Calculated properties

We ran ωB97M-V//r2SCAN+rVV10 with a CCSD(T) cluster correction on the reaction O-AlMeCl* + OH → O-AlCl(OH)* + Me (ligand's substitution by a radical; following O-H* + AlMe2Cl → O-AlMeCl* + CH4; the grafted Al is bonded to one O and one OH of the surface) on OH-terminated α-cristobalite SiO2(101), 4.9 single SiOH/nm² (1.63 nm² cell) (remark: not checked against measurements; a barrierless path may exist; the saddle may be that of another motion) and found that its transition-state energy relative to the separated reactants is -1.20 eV and its activation energy of the reverse reaction starting from the adsorbed products is 0.88 eV. We ran ωB97M-V/C-PCM//B3LYP-D4 on the aqueous reaction of the HF2⁻ ion with TiF3-NHTi(OH)3 (a model cluster for the oxidised surface of titanium nitride) that breaks the Ti–N bond (3 further explicit waters, etchant at 1 mol/L, a path on which the metal first binds the new group) (remark: this method missed its lab check; the change with temperature is unreliable; the metal has fewer neighbors than in many solids, so may react far more easily than its film; the metal may hold too few waters; ωB97M-V's barriers on metals are below measured ones; forms with a further bridge, which can be much lower, were left out) and found that its decadic logarithm of the Eyring–Polanyi rate per bond in s⁻¹ at 80 °C with etchant at 1 mol dm⁻³ is 5.5.